Calculated properties

- Ta2Sn3Se10 (P-1), neutral Se-on-Sn antisite (site 2 of 2), 30-atom simulation cell, with respect to the elemental phases: r2SCAN (remark: doubtful: it includes the strain energy of another functional's geometry) ΔEf 1.92 eV
- ZnPbTi4N2 (P-6m2), neutral N vacancy, 32-atom simulation cell, with respect to the elemental phases: HSE06 (remark: doubtful: it includes the strain energy of another functional's geometry) ΔEf 4.41 eV